When an O atom (neighbours Ga at 1.83 Å (which has 4 O), Zn at 2.03 Å (4 O), In at 2.10 Å (5 O)) in underdense amorphous InGaZnO4 of density 5.24 g/cm³ (sample 1, generated by quenching, no defect introduced) is calculated with LAK ΔSCF on r²SCAN geometries (remark: not checked against measurements; a learned potential made the glass), the core-electron binding energy shift ΔCEBE of O 1s from the O mean in the defect-free film is -0.08 eV.
When a Cl interstitial defect (Cl_i) in Ir [Fm-3m] (lowest-energy site, Cl coordinated by 4 Ir) is calculated with DFT-r2SCAN, the nearest Cl–Ir separation is 2.08 Å and the d(Cl–nearest ideal Ir site) is 1.67 Å.
When the aqueous cleavage of the Si-C bond of Si(OSiH3)2(OH)-CH3 (a cluster model of a low-k organosilicate) by water (3 further explicit waters, in pure water, an alternative to the lowest path found, direct path with no adduct) is calculated with r²SCAN-D4/SMD//B3LYP-D4 (remark: this method missed its lab check), the activation free energy at 25 °C (largest rise from the reactants or any earlier minimum) is 188.0 kJ mol⁻¹.
When a C interstitial defect (C_i) in Ge (at the measured lattice, charge 0, Cs symmetry, local vibrational mode: the 2nd highest of 3) is calculated with DFT-r2SCAN (remark: the ground state's spin is unsure), the vibrational frequency in the harmonic approximation is 736 cm⁻¹, the harmonic frequency calculated in the 64-atom host supercell with one k-point is 768 cm⁻¹ and the vibrational frequency in the harmonic approximation with the defect's C labelled as ¹³C rather than ¹²C is 709 cm⁻¹.
We ran transition-state theory on rev-vdW-DF2//r²SCAN+rVV10 on the reaction O-H* + CoCp(CO)2 → O-Co(CO)2* + CpH (CoCp(CO)2 = dicarbonyl(cyclopentadienyl)cobalt) at a full inhibitor layer of bis(dimethylamino)dimethylsilane (bound by SiMe2(NMe2)2 + H* → SiC4H12N* + C2H7N; 0.7 per nm²) on model SiOCH: methylated a-SiO2, 2.8 Si-CH3 nm⁻², 1.4 OH nm⁻² (1.45 nm² supercell, gas pressure 10 Pa) (remark: not checked against measurements; one patch of a glass that a learned potential made; the slab may have a lower form; with estimated vibrations) and found that its decadic logarithm of the rate coefficient in s⁻¹ for reaction out of the adsorbed state at 250 °C is -5.9.
We ran rev-vdW-DF2 on CCHCHCHC* → CCHCHCC* + H* on Rh(211) (remark: this method missed its lab check) and found that its intrinsic activation energy of the surface step, from the adsorbed reactant is 1.03 eV.
We ran r²SCAN+rVV10 on a surface O atom (bonded to H and Zn, and to In of the adsorbate; donating an H bond to O; 0.5 Å above the adsorbate-free surface's top heavy atom) beside the adsorbed product of the step O-H* + InMe3 → O-InMe2* + CH4 on hydroxylated wurtzite ZnO(0001) surface with 5.6 OH per nm² in bridge sites (surface coverage 0.92 nm⁻²) (remark: the slab has an unscreened polarization field; the product may have lower forms) and found that its r(O-H) is 0.97 Å, its r(O-Zn) is 1.96 Å, its d(O–In_ads) is 2.18 Å and its H···O hydrogen-bond length (as donor) is 2.06 Å.
When a Zn atom (neighbours O at 1.90, 1.98 and 2.00 Å; nearest metal Zn at 2.80 Å; 1.91 Å from the defect) at an O vacancy (charge +1; the missing O was bonded to 1 In and 2 Zn; nearest metals Zn at 1.7 Å, Zn at 1.9 Å, In at 2.4 Å, In at 3.4 Å and Zn at 3.6 Å) in amorphous In-Zn oxide (In:Zn = 1:1) is calculated with LAK on r²SCAN geometries (remark: not checked against measurements; a learned potential made the glass; it may ionize in a larger cell; the isotropic part lacks core polarization; this form is never the stable one in HSE06), the A_iso(⁶⁷Zn) is 154 MHz, the ⁶⁷Zn hyperfine principal value (smallest in magnitude) is 143 MHz, the ⁶⁷Zn HFC tensor principal value of intermediate magnitude is 147 MHz and the principal ⁶⁷Zn hyperfine coupling constant of largest magnitude is 173 MHz.
When the EI fragmentation pathway SrI + e⁻ → Sr⁺ + I + 2e⁻ (gas phase) is calculated with B2GP-PLYP-D3(BJ)//ωB97X-D3(BJ) (remark: not checked against measurements; the neutral has a lower form), the 0 K thermochemical threshold energy is 8.71 eV.
We ran transition-state theory on optB88-vdW//r²SCAN+rVV10 (no better than guessing on published processes) on the initial uptake of bis(ethylbenzene)molybdenum with no inhibitor on H/Si(100)-(2×1) (1 H per dimer atom) vs a-SiO2 (OH density 4.1 nm⁻²) (precursor partial pressure 10 Pa) (remark: r2SCAN+rVV10 missed its lab check on sticking probabilities; first steps on ideal surfaces, not a film's selectivity; one patch of a glass that a learned potential made; the limits are for a further step that takes 1 s or no time; the slab has a lower form; this approach missed its lab check on selectivity; uptake on H-terminated Si is rough; uptake on SiO2 is rough) and found that its lower limit of log₁₀[r_uptake(H-terminated Si)/r_uptake(SiO2)] at 150 °C is -16.7, its lower limit of log₁₀[r_uptake(H-terminated Si)/r_uptake(SiO2)] at 250 °C is -12.6, its lower limit of log₁₀[r_uptake(H-terminated Si)/r_uptake(SiO2)] at 350 °C is -10.5, its upper bound on log10 of the ratio of the uptake rate on H-terminated Si to that on SiO2 at 150 °C is -8.0, its upper bound on log10 of the ratio of the uptake rate on H-terminated Si to that on SiO2 at 250 °C is -3.8 and its upper bound on log10 of the ratio of the uptake rate on H-terminated Si to that on SiO2 at 350 °C is -0.9.
When the reaction [C5H9O2]* + HfCp(NMe2)3 → NMe2* + [C5H9O2]Hf(C5H5)(NMe2)2 (HfCp(NMe2)3 = (cyclopentadienyl)tris(dimethylamido)hafnium) at a full inhibitor layer of pivalic acid (bound by tBuCOOH + NH2* → C5H9O2* + NH3; 3.4 per nm²) on amorphous Si3N4 surface with 4.3 NH2 nm⁻² and 4.3 NH nm⁻² (1.16 nm² supercell, gas pressure 10 Pa) is calculated with transition-state theory on optB88-vdW//r²SCAN+rVV10 (remark: not checked against measurements; from a constrained structure, not a true saddle; its edge-sharing tetrahedra may be unusually reactive; one patch of a glass that a learned potential made; other bonds change too; the slab has a lower form; with estimated vibrations), the Arrhenius activation energy of the surface reaction starting from the adsorbed state at 250 °C is 6.65 eV, the decadic logarithm of the rate coefficient in s⁻¹ for reaction out of the adsorbed state at 250 °C is -53.1 and the log10 of the reaction probability at 250 °C is -63.7.
We ran DD-PBE0 on HSE06 geometries on the F–N complex (F_O–N_i) in monoclinic HfO2 (charge +1, spin 1/2, on the O site with 3 Hf at a mean 2.08 Å, about C1 symmetry, nucleus: Hf with 6 O at 2.11 to 2.21 Å, 1 N at 2.20 Å and 1 F at 2.26 Å, 2.2 Å from the atom with the most spin) (remark: this charge is never the stable one; the isotropic part lacks core polarization) and found that its isotropic hyperfine coupling constant of ¹⁷⁷Hf is -12.6 MHz and its axial part (A∥ − A_iso)/2 of the ¹⁷⁷Hf hyperfine tensor is 0.59 MHz.
When the isolated neutral Cl–Cr diatomic system (classical trajectories on the repulsive branch of the lowest potential curve found, at the stated c.m. energy) is calculated with scalar-relativistic Hartree-Fock (remark: not checked against measurements), the elastic momentum-transfer cross section Q_m at 100 eV is 3.28 Å², the elastic momentum-transfer cross section Q_m at 300 eV is 1.89 Å², the elastic momentum-transfer cross section Q_m at 1000 eV is 0.926 Å² and the elastic momentum-transfer cross section Q_m at 3000 eV is 0.422 Å².
When the recoil ejection of Cl from the surface of Cl-modified (100) Si (2×1 reconstruction, starting termination of one H per dimer atom, 3.4 Cl-for-H substitutions per nm²) (individual trajectory of chlorine recoiling perpendicularly outward from the very top of the slab, initial kinetic energy 5.028 eV, 1 Cl–Si bond to the surface, 0 K, 1.18 nm² cell) is calculated with r²SCAN molecular dynamics, the ΔE_pot at 10.18 fs is 0.93 eV, the ΔE_pot at 22.56 fs is 2.11 eV, the ΔE_pot at 37.96 fs is 3.13 eV, the ΔE_pot at 55.56 fs is 3.82 eV and the ΔE_pot at 79.76 fs is 4.12 eV.
We ran DFT-r2SCAN on Cl on O's site in amorphous In-Ga-Zn oxide (In:Ga:Zn = 1:1:4) (charge -1, as a chloride ion, with two electrons trapped near it, with Cl bonded to Zn at 2.39 Å, Zn at 2.52 Å, Zn at 2.52 Å) (remark: a learned potential made the glass; in a larger cell the conduction band may take its electrons) and found that its highest harmonic LVM wavenumber of the defect in a rigid host is 209 cm⁻¹ and its net charge on that Cl (Bader partitioning) is -0.69 e.
When the isolated neutral S–Ni diatomic system (most stable electronic state found within the spin-unrestricted approach) is calculated with scalar-relativistic r²SCAN, the number of excess majority-spin electrons at a distance of 1.2 Å is 2, the number of excess majority-spin electrons at a distance of 1.3 Å is 2, the number of excess majority-spin electrons at a distance of 1.4 Å is 2, the number of excess majority-spin electrons at a distance of 1.5 Å is 2, the number of excess majority-spin electrons at a distance of 1.6 Å is 2 and the number of excess majority-spin electrons at a distance of 1.8 Å is 2.
We ran transition-state theory on optB88-vdW//r²SCAN+rVV10 on the reaction Ru(tmm)(CO)3 → Ru(tmm)(CO)2* + CO (Ru(tmm)(CO)3 = tricarbonyl(trimethylenemethane)ruthenium) at a full inhibitor layer of aniline (bound by aniline + OH* → C6H6N* + H2O; 4.5 per nm²) on a-Al2O3 slab with 7.2 surface OH per nm² (1.11 nm² supercell, gas pressure 10 Pa) (remark: not checked against measurements; a surface atom is drawn up, over an unknown barrier; from a constrained structure, not a true saddle; one patch of a glass that a learned potential made; the final products' energy is unknown; the slab has a lower form; with estimated vibrations) and found that its log10 of the site-normalized net reaction rate in s⁻¹ at 150 °C, with competing channels neglected is -70.1, its log10 of the site-normalized net reaction rate in s⁻¹ at 250 °C, with competing channels neglected is -56.8 and its log10 of the site-normalized net reaction rate in s⁻¹ at 350 °C, with competing channels neglected is -47.7.
When the gas-phase dissociative electron attachment e⁻ + GeMe3F → GeMe3⁻ + F is calculated with r²SCAN-D4//ωB97X-D3(BJ) (remark: not checked against measurements), the 0 K thermochemical threshold energy is 4.56 eV.
When the reaction cyclo[C(CH2CH3)(SiH3)CHCHCHCH]* → cyclo[C(CH2CH3)(SiH2)CHCHCHCH]* + H* on Si-terminated IrSi(011) (axes b < a < c) is calculated with optB88-vdW//rev-vdW-DF2 (remark: not checked against measurements), the reaction energy E_rxn, non-interacting separate adsorbates is -1.20 eV.
When gaseous Zr(NMe2)3(OiPr) is calculated with PBE0-D3(BJ), the central-atom-to-ligand Zr-N distance is 2.047 Å, the central-atom-to-ligand Zr-O distance is 1.945 Å, the intrinsic atomic orbital charge on the central Zr is 1.43 e and the QTAIM charge on the central Zr is 2.45 e.
We ran RPBE//rev-vdW-DF2 on AlH(CH3)Cl* on Al/Ir-terminated IrAl(110) (remark: the same calculation in rev-vdW-DF2 missed its lab check; a bond is so stretched that an adsorbate may be little more than its pieces) and found that its ΔE_ads (negative for stable adsorption) is -2.31 eV and its reaction energy to form it from solid aluminum and gaseous CH4, HCl and H2 is -2.30 eV.
We ran PBE0-D3(BJ)//ωB97X-D3(BJ) on the gas-phase dissociative ionization e⁻ + AsH2Ph → AsHPh + H⁺ + 2 e⁻ (remark: not checked against measurements) and found that its 0 K thermochemical threshold energy is 16.48 eV.
When CH3CH(CH3)N* dissociation to CH3C(CH3)N* + H* on the NiAl(110) surface exposing both Al and Ni is calculated with harmonic transition-state theory on rev-vdW-DF2 (remark: this method missed its lab check on barriers), the log10 of the forward rate coefficient in s⁻¹ at 200 °C is 5.4, the log10 of the forward rate coefficient in s⁻¹ at 300 °C is 6.7, the log10 of the forward rate coefficient in s⁻¹ at 400 °C is 7.7 and the log10 of the reverse rate constant in s⁻¹ at 300 °C, per site at unit coverages is 7.6.
When atomic O adsorbed on GaN(10-10), with one OH on each top Ga and one H on each top N (coverage 1.01 per nm²) is calculated with r²SCAN+rVV10 (remark: a bond of the surface opens), the deformation energy of the surface is 2.14 eV, the interaction energy of the deformed adsorbate and surface is -4.39 eV, the non-local dispersion part of the adsorption energy is -0.10 eV, the change in zero-point energy upon adsorption is 0.09 eV and the highest adsorbate harmonic frequency is 1043 cm⁻¹.